At the DFT (r2SCAN) level, a Si substitutional on C in tetragonal YRhBC (No. 129) (1/8 substitution) shows a density of states within about 0.4 eV of the Fermi level of 0.303 states/eV per atom.
At the mBEEF level, Sn substituting for Si (next to 6 Ni and 2 Si) in PtNi3Si4 (P21/m) (1 in 16) shows a density of states within about 0.4 eV of the Fermi level of 0.282 states/eV per atom.